Simulation summary

We ran rev-vdW-DF2//r²SCAN+rVV10 on the reaction O-Mo(NtBu)2(NMe2)* + H2O → O-Mo(NtBu)(NHtBu)(NMe2)(OH)* (addition across a double bond; following O-H* + Mo(NtBu)2(NMe2)2 → O-Mo(NtBu)2(NMe2)* + HNMe2; the grafted Mo is bonded to one O of the surface) on α-cristobalite SiO2(101) with 4.9 single silanols per nm² (1.63 nm² cell) (remark: not checked against measurements) and found that its activation barrier (from the adsorbed state) is 0.93 eV, its transition-state energy (relative to the separated reactants) is 0.76 eV, its reverse barrier is 0.70 eV and its overall barrier (largest rise from any state to a later one) is 0.93 eV.
When the reaction C7H5O* + H2O → benzaldehyde + OH* at a full inhibitor layer of benzaldehyde (bound by benzaldehyde → C7H5O* + ½ H2; 2.0 per nm²) on W (110), bare (1.48 nm² supercell) is calculated with rev-vdW-DF2//r²SCAN+rVV10 (remark: r2SCAN+rVV10 missed its lab check on layers' densities and losses; includes a rearrangement of the surface), the activation barrier (from the adsorbed state) is 0.39 eV.
We ran r²SCAN+rVV10 on the reaction SiMe3(NMe2) → SiMe3* + NMe2* (SiMe3(NMe2) = (dimethylamino)trimethylsilane) on aminated (001) surface of monoclinic HfO2 with bridging NH2 and OH densities of 3.8 and 3.8 nm⁻², respectively (1.06 nm² supercell) (remark: this method missed its lab check on barriers; the slab has a lower form) and found that its activation barrier (from the adsorbed state) is 0.98 eV and its transition-state energy (relative to the separated reactants) is 0.25 eV.
We ran HSE06-D3(BJ)//r²SCAN+rVV10 with a ωB97M-V cluster correction on the etch step (*Si)2(*SiF)SiF + H2O(g) → (*Si)2(*SiF)Si(OH) + HF(g) (H2O replacing F) on (2×1)-reconstructed Si(100) surface with each dimer atom capped by a single F (1.18 nm² surface cell) (remark: r2SCAN+rVV10 missed its lab check on barriers) and found that its activation barrier (from the adsorbed state) is 1.20 eV, its transition-state energy (relative to the separated reactants) is 0.65 eV and its reverse barrier (from the adsorbed products) is 0.85 eV.
We ran ωB97M-V//r²SCAN+rVV10 on the reaction CH3* + H* → CH4(g) (recombinative desorption) at two bonded surface atoms (Ga-CH3 and N-H) on otherwise clean GaN(10-10), with one Al atom in the nearest like top site that isn't bonded to the site (1.32 nm² surface cell) (remark: r2SCAN+rVV10 missed its lab check on barriers) and found that its activation barrier is 2.61 eV and its reverse barrier (from the adsorbed products) is 1.14 eV.
We ran optB88-vdW//r²SCAN+rVV10 on the reaction Ru(PhEt)(Et-chd) → Ru(PhEt)* + Et-chd (Ru(PhEt)(Et-chd) = (1-ethyl-1,4-cyclohexadiene)(ethylbenzene)ruthenium) on Cu2O(100) slab with 5.6 bridge-bonded OH per nm² (native Cu oxide model) (1.43 nm² supercell) (remark: r2SCAN+rVV10 missed its lab check on barriers; a higher saddle may lie on the way; a lower path may exist; crowded by its periodic images) and found that its activation barrier (from the adsorbed state) is 2.41 eV.
When the reaction NH3(g) → NH2* + H* (dissociative adsorption; NH2 goes to the Al atom and H to the N atom) at two top atoms that surface each other across a trough (bare Al and bare N) on clean AlN(10-10) (1.23 nm² cell) is calculated with r²SCAN+rVV10 (remark: this method missed its lab check on barriers), the activation barrier (from the adsorbed state) is 0.14 eV, the transition-state energy (relative to the separated reactants) is -1.81 eV and the reverse barrier is 0.28 eV.
When the reaction SiH3CH3(g) → SiH2CH3* + H* (dissociative adsorption; SiH2CH3 goes to the Ge atom and H to the Si atom) at two bonded surface atoms (bare Si and bare Ge) on H-terminated Si(110) except at the reaction site (1.25 nm² surface cell) is calculated with RPBE//r²SCAN+rVV10 (remark: r2SCAN+rVV10 missed its lab check on barriers), the activation barrier (from the adsorbed state) is 0.48 eV, the transition-state energy (relative to the separated reactants) is 0.63 eV, the reverse barrier is 1.88 eV and the overall barrier (largest rise from any state to a later one) is 0.63 eV.
We ran r²SCAN+rVV10 on the reaction MoF6 → MoF5* + F* at a full inhibitor layer of butylphosphonic acid (bound by BuPO3H2 → PC4H10O3* + ½ H2; 5.6 per nm²) on clean TiN(100) surface (1.78 nm² supercell) (remark: not checked against measurements; from a constrained structure, not a true saddle; its electronic state is in doubt; the adsorbed precursor is ionized, so this holds only at about one per cell) and found that its activation barrier (from the adsorbed state) is 6.11 eV.
When the reaction O-H* + Ir(acac)3 → O-Ir(acac)2* + Hacac (first ligand exchange) on α-Al2O3(0001), hydroxylated, 15.3 bridging OH groups/nm² (1.37 nm² surface cell) is calculated with ωB97M-V//r²SCAN+rVV10 (remark: r2SCAN+rVV10 missed its lab check on barriers; a higher saddle may lie on the way; crowded by its periodic images), the activation barrier (from the adsorbed state) is 1.36 eV and the reverse barrier (from the adsorbed products) is 0.02 eV.
We ran RPBE//r²SCAN+rVV10 on the ligand transfer F* + AlCl(CH3)2 → Cl* + AlF(CH3)2, which hands Cl to a top Ga atom (originally bonded to 6 F) on GaF3 (01-12) facet at its site of sixfold coordination (2.01 nm² surface cell) (remark: r2SCAN+rVV10 missed its lab check on barriers; a higher saddle may lie on the way; a lower path may exist) and found that its activation barrier (from the start of the path) is 0.98 eV, its transition-state energy (relative to the separated reactants) is -0.07 eV, its reverse barrier (from the adsorbed products) is 1.58 eV and its overall barrier (largest rise from any state to a later one, desorption included) is 1.31 eV.
When the reaction Si-O + H2O → Si-OH + H-O of one molecule with one Si-O bond in a-SiO_x with x = 1.5 (simulation cell: Si44O66) (via the lowest-energy TS located among the bonds studied) is calculated with PBE0-D3(BJ) on r²SCAN+rVV10 geometries (remark: barely checked against measurements; the glass is a bond-switching model; probably about 0.2 eV too low, to judge by coupled cluster on molecules), the activation barrier (from the molecule's lowest state beside the bond) is 0.89 eV.
When the reaction H* + H* → H2(g) (recombinative desorption) at neighbouring atoms of two dimers in one row (Si-H and Si-H) on otherwise clean Si(001)-2×1 having one Sb atom as dimer partner of the first atom (2.36 nm² surface cell) is calculated with RPBE//r²SCAN+rVV10 (remark: r2SCAN+rVV10 missed its lab check on barriers; a bare dimer is flat rather than buckled in some state), the activation barrier is 2.07 eV and the reverse barrier (from the adsorbed products) is 0.10 eV.
We ran rev-vdW-DF2//r²SCAN+rVV10 on the etch step (*N)2(*NH)SiF + HCOOH(g) → (*N)2SiF(OCHO)···*NH2 (HCOOH adding across the Si-N back bond (to *NH)) on β-Si3N4(0001) with 6.0 NH2 and 6.0 NH per nm² (1.50 nm² cell) (remark: r2SCAN+rVV10 missed its lab check on barriers; a lower path may exist) and found that its activation barrier (from the adsorbed state) is 1.08 eV, its transition-state energy (relative to the separated reactants) is 0.47 eV and its reverse barrier (from an intermediate) is 0.19 eV.
When the reaction 2 N (adatoms) → N2(g) (desorption of a group V dimer) at two adatoms in neighbouring hollows (bare N and bare N) on clean GaN(0001) with N adatoms (not counting the cost of moving one adatom there from the 2×2 pattern, 1.05 nm² cell) is calculated with RPBE//r²SCAN+rVV10 (remark: not checked against measurements; a spin crossing wasn't calculated; its electronic state is in doubt), the activation barrier is 2.35 eV.
When the reaction SiH4(g) → SiH3* + H* (dissociative adsorption) at the two atoms of one dimer (bare Ge and bare Ge) on adsorbate-free Ge(001)-(2×1) strained biaxially by −3.0% in the surface plane (2.41 nm² surface cell) is calculated with r²SCAN+rVV10 (remark: this method missed its lab check on barriers), the activation barrier (from the adsorbed state) is 0.60 eV, the transition-state energy (relative to the separated reactants) is 0.27 eV, the reverse barrier is 1.79 eV and the overall barrier (largest rise from any state to a later one) is 0.60 eV.